DFT results

[r2SCAN+U shifted to the HSE06 gap] F12Rb5Ti2 (space group P1): index of refraction at 589 nm along a principal axis tilted 45° from b = 1.46, n(589 nm) at 24° from the a axis = 1.46, refractive index n for 589 nm light polarised in a different direction, also at 45° to [010] = 1.47
[r²SCAN] SZO (SrZrO3) (space group P4mm): m_e* (∥ ab) = 0.45 m_0, electron effective mass m_e* along the c direction = 2.7 m_0
[r²SCAN] Sr2MgRhO5 (space group Cmc21): energy above the convex hull = 105 meV/atom, atomisation energy per atom = 5.05 eV per atom, ρ = 5.53 g/cm³
[r²SCAN] HfLi3Mn2Se6 (space group C2/m): DOS at the Fermi level (SOC included) = 0.33 per eV per atom
[r²SCAN] Ca3CuZn3 (space group C2/m): shear modulus G = 16.3 GPa, modulus of elasticity in tension = 43.4 GPa, lateral contraction ratio ν = 0.33, ρ = 3.88 g/cm³, inverse volume compressibility = 42.1 GPa, A^U = 0.72
[r²SCAN] InRh2Si2 (space group I4/mmm): average QTAIM atomic volume of Rh = 19.8 Å3, average QTAIM atomic volume of In = 18.4 Å3, average QTAIM atomic volume of Si = 10.1 Å3
[r²SCAN] LaPd2Zn2 (space group I4/mmm): La 5d partial density of states at the Fermi level per eV per La atom = 0.77, La 4f partial density of states at the Fermi level per eV per La atom = 0.097, Pd 4d partial density of states at the Fermi level per eV per Pd atom = 0.17, Zn 3d partial density of states at the Fermi level per eV per Zn atom = 0.007
[r2SCAN+U] O3VY (space group C2/c): pressure coefficient of the band gap dE_g/dP = -4.8 meV/GPa, calculated band-gap deformation potential dE_g/d ln V = 0.86 eV, calculated hydrostatic deformation potential of the lowest direct gap (dE/d ln V) = 0.86 eV, normalized volume derivative of the magnetic moment, (V/M)(dM/dV) = 0.27, inverse volume compressibility = 180 GPa